Calculated properties

| Compound | Symmetry | Method | Result | measured |
|---|---|---|---|---|
| LiY2PO6 | P2_1/c | DFT-r2SCAN | density 5.20 g/cm^3; energy relative to competing phases 172 meV atom⁻¹; cohesive energy (E_coh) 6.15 eV/atom | - |
| Cs2KOsO6 | Pmn2_1 | DFT-r2SCAN | density 5.25 g/cm^3; cohesive energy (E_coh) 4.18 eV/atom | - |
| Mn2CrF6 | C2/m | r2SCAN+U | density 3.98 g/cm^3 | - |
| La2GeHI | R3m | DFT-PBE | density 5.85 g/cm^3; energy relative to competing phases 38 meV atom⁻¹; cohesive energy (E_coh) 4.13 eV/atom | - |
| calcite-type FeBO3 | - | PBE+U | density 4.09 g/cm^3 | density = 4.28 g/cm³ (trigonal, 298 K, X-ray density) |
| RbNi2P | Pmmn | DFT-PBE | density 4.69 g/cm^3; energy relative to competing phases 41 meV atom⁻¹; cohesive energy (E_coh) 3.79 eV/atom; D(EF) 0.32 per eV per atom | - |
| Si3As4S12 | P23 | DFT-r2SCAN | density 1.87 g/cm^3; energy relative to competing phases 537 meV atom⁻¹; cohesive energy (E_coh) 3.12 eV/atom | - |
| FePBr8 | F-43m | DFT-PBE | density 2.70 g/cm^3; energy relative to competing phases 34 meV atom⁻¹; cohesive energy (E_coh) 2.31 eV/atom | - |
| SrMn2Si2 | I4/mmm | DFT-r2SCAN | density 4.43 g/cm^3; energy relative to competing phases -30 meV atom⁻¹; cohesive energy (E_coh) 3.98 eV/atom; D(EF) 0.23 per eV per atom | - |
| K2HfS3 | Cmc21 | DFT-PBE | density 3.31 g/cm^3; energy relative to competing phases -179 meV atom⁻¹; cohesive energy (E_coh) 4.39 eV/atom | - |
| Hf2TeBr6 | P-1 | r2SCAN+rVV10 | density 5.57 g/cm^3; energy relative to competing phases 31 meV atom⁻¹; cohesive energy (E_coh) 4.19 eV/atom | - |
| Ca2AlOsO6 | P21/c | DFT-r2SCAN | density 6.06 g/cm^3; energy relative to competing phases -21 meV atom⁻¹; cohesive energy (E_coh) 5.92 eV/atom | - |
| BaAgAs | P6_3/mmc | DFT-PBE | density 6.25 g/cm^3; energy relative to competing phases -89 meV atom⁻¹; cohesive energy (E_coh) 3.27 eV/atom; D(EF) 0.00 per eV per atom | - |
| Sc2Mn3Al | P63/mmc | DFT-r2SCAN | density 4.51 g/cm^3; cohesive energy (E_coh) 3.82 eV/atom; D(EF) 0.611 per eV per atom | - |
| EuCo2As2 | I4/mmm | DFT-r2SCAN | density 8.29 g/cm^3; cohesive energy (E_coh) 4.13 eV/atom; D(EF) 0.52 per eV per atom | - |
| K4MnMo3O12 | P1 | r2SCAN+U | density 3.24 g/cm^3; energy relative to competing phases 29 meV atom⁻¹ | - |